Rh6CoV2 (Fmmm) by r²SCAN => bulk modulus B 248 GPa